Calculations on one He atom in amorphous carbon-doped silicon oxide (SiCOH) with a methyl/Si molar ratio of two thirds (represented by Si27C18O45H54) (guest at the saddle point, in the migration bottleneck of one glass model, centred 2.26 Å from the nearest atom before gas insertion, tightest contact He to H 2.45 Å) with r²SCAN+rVV10 (remark: the glass is a bond-switching model; what the saddle joins is unconfirmed; the barrier is only a lower bound for its path) yield a Bader atomic charge Q(He) of -0.01 e, a maximum host-atom displacement of 0.37 Å and a strain energy E_strain of the host glass of 0.02 eV.

With optB88-vdW//r²SCAN+rVV10, we obtain for the reaction O-H* + MoO2Cl2 → O-MoO2Cl* + HCl at a full inhibitor layer of butylphosphonic acid (bound by BuPO3H2 + OH* → PC4H10O3* + H2O; 4.5 per nm²), less one molecule per cell, on hydroxylated (-111) surface of monoclinic ZrO2, with 4.5 bridging OH groups per nm² (in-plane cell area 1.33 nm²) (remark: not checked against measurements; the reference layer relaxed to a lower form) a ΔE, separated reactants → separated products of 0.43 eV.

With DFT-r2SCAN, we obtain for an O atom (bonded to 2 Ga and 2 Zn; to 2 Ga and 1 Zn without the defect; 3.83 Å from the defect) at interstitial H (charge -1; as H on metal; nearest metals Ga at 1.6 Å, Zn at 2.0 Å, Ga at 2.6 Å, Ga at 2.9 Å and Ga at 3.0 Å) in amorphous In-Ga-Zn oxide (In:Ga:Zn = 1:3:2) (remark: such values missed their lab check; a learned potential made the glass; usually not the lowest form at this charge; the sign means little, as η is near 1) an electric quadrupole coupling constant C_Q of the O-17 nucleus of -3.61 MHz and an electric field gradient asymmetry parameter of 0.91.

With r²SCAN+rVV10//rev-vdW-DF2, we obtain for the reaction iPr-dad* → CH3CH(CH3)NCHCNCH(CH3)CH3* + H* on Co/Si-terminated CoSi(100) (iPr-dad: 1,4-diisopropyl-1,4-diazabutadiene) (remark: not checked against measurements; the energy of spin polarization is rev-vdW-DF2's; the slab's lower magnetic state isn't used) a surface reaction energy ΔE, each adsorbate in its own cell of -0.30 eV.

Calculations on H2 adsorbed on a full inhibitor layer of butylphosphonic acid (bound by BuPO3H2 → PC4H10O3* + ½ H2; 5.7 per nm²) on Ru(0001) (clean surface) (in-plane cell area 1.57 nm²) with r²SCAN+rVV10 (remark: this method missed its lab check on layers' densities and losses; includes a rearrangement of the surface) yield an adsorption energy of the intact molecule, negative when bound of -0.17 eV.

Calculations on the etch step (*Si)SiBr3 + HBr(g) → *SiH + SiBr4(g) (HBr breaking the last Si-Si back bond; once the site has reacted with 2 HBr) on H-terminated Si(100)-(2×1) (one H per dimer atom) (A_cell = 1.18 nm²) with HSE06-D3(BJ)//r²SCAN+rVV10 with a ωB97M-V cluster correction (remark: not checked against measurements) yield an E_ads of the reactant (negative if bound) of -0.23 eV.

Calculations on (111) cleavage with Mn replacing Al atoms at the fracture plane in cubic aluminum (Al) (Fm-3m) (1 Mn per 4 primitive in-plane unit cells (planar density 3.63 × 10¹⁴ cm⁻²), electrically neutral cell, fracture plane between layers initially 2.30 Å apart) with DFT-r2SCAN yield a cohesive stress at a rigid separation of 0.25 Å of 11.4 GPa, a cohesive stress at a rigid separation of 0.45 Å of 14.3 GPa, a cohesive stress at a rigid separation of 0.51 Å of 14.5 GPa, a cohesive stress at a rigid separation of 0.65 Å of 13.9 GPa, a cohesive stress at a rigid separation of 0.9 Å of 11.2 GPa and a cohesive stress at a rigid separation of 1.4 Å of 6.30 GPa.

With BEEF-vdW on rev-vdW-DF2 geometries, we obtain for an ordered monolayer of the sulfonic acid C8H18O3S (R-SO3H → RSO3* + ½ H2, R = octyl) on adsorbate-free Mo(110) surface (3.58 molecules/nm², 1 per cell) (remark: not checked against measurements) a SAM formation energy per molecule vs the unfunctionalized surface and gas-phase precursor (negative if exothermic) of -2.66 eV and a WF of the uncoated surface of 4.79 eV.

With HISS, we obtain for an N dangling bond (backed by three Ga) with added F near the interface of Al2O3 on GaN(0001) (1.3 Å into the GaN from interface 2, the N face, (000-1), of GaN against Al2O3) (remark: one site in one model; the site was built around H, so may be tight; a lower structure may be missing; the passivant doesn't stay bonded at the defect; the defect moves or rebonds away from this site; not checked against measurements) an energy of reaction for passivation, with the atomic chemical potential fixed by F2 molecules and E_F at the centre of the GaN band gap (negative if energy is released) of -1.86 eV and a passivation reaction energy (negative if exothermic) from HF, releasing 1/2 H2 (Fermi level at mid-gap of GaN) of 1.18 eV.

Calculations on gaseous Ni(CO)(PF3)⁺ (doublet, cation of: carbonyl(trifluorophosphine)nickel) with ωB97X-D3(BJ) yield a zero-point energy of 0.509 eV, a lowest harmonic frequency of 50 1/cm and a highest harmonic frequency ω_max of 2334 1/cm.

With r²SCAN+rVV10 on rescaled rev-vdW-DF2 geometries, we obtain for hydrogen in-diffusion at W(110) (θ_H = 15.8 nm⁻² (9 atoms/cell), least-bound adatom, IS: lowest on-surface minimum, FS: lowest subsurface minimum at depth ≤ 2.15 Å, rest of the adlayer still adsorbed) (remark: not checked against measurements; the saddle leads to a state with another adatom moved) an overall classical barrier height (ZPE excluded) of 1.30 eV.

With LAK on r²SCAN geometries, we obtain for an O atom (bonded to 3 In and 1 Zn; 2.89 Å from the defect) at interstitial H (charge -1; as H on metal; nearest metals Zn at 1.7 Å, In at 1.9 Å, Zn at 2.5 Å, Ga at 3.0 Å and In at 3.1 Å) in amorphous indium gallium zinc oxide with an atomic ratio of In:Ga:Zn = 3:1:1 (remark: such values missed their lab check; a learned potential made the glass; usually not the lowest form at this charge) an electric quadrupole coupling constant C_Q of the O-17 nucleus of 3.48 MHz.

Calculations on the transfer of one hydrogen atom from HCOOH* to the surface, leaving HCOO*, on Rh(111) initially covered with 1.9 Cp rings/nm² (slab cell with a surface area of 1.57 nm²) with optB88-vdW//rev-vdW-DF2 (remark: the same calculation in rev-vdW-DF2 missed its lab check on clean surfaces' barriers) yield a reverse barrier height, E_b,rev, from products at infinite separation on the surface of 0.99 eV.

With a collision-limit estimate on PBE0-D3(BJ), we obtain for the gas-phase reaction Fe(CO)4(PEt3) → Fe(CO)4 + PEt3 (remark: not checked against measurements; a ground state's spin is unsure) a log10 k_∞ (s⁻¹), upper bound, 200 °C of -2.0, a log10 k_∞ (s⁻¹), upper bound, 300 °C of 2.1 and a log10 k_∞ (s⁻¹), upper bound, 400 °C of 4.9.

Calculations on the gas-phase dissociative electron attachment e⁻ + SnCl2(OMe) → SnCl(OMe) + Cl⁻ with PBE0-D3(BJ)//ωB97X-D3(BJ) (remark: not checked against measurements) yield a 0 K thermochemical threshold energy of -1.65 eV.

Calculations on interstitial O in a non-crystalline In-Ga-Zn mixed oxide (In:Ga:Zn = 1:1:2 by moles of metal) (peroxide-type site, coordination in charge state 0: O_a (Zn 2.01 Å, In 2.17 Å), O_b (Zn 1.97 Å, In 2.29 Å), Fermi level: CBM, reference: ½O2) with DFT-r2SCAN (remark: a learned potential made the glass; not checked against measurements, and a related check on crystals missed; one site in one model; includes a lasting rearrangement of the glass) yield an energy of formation for charge state -2 of -1.18 eV.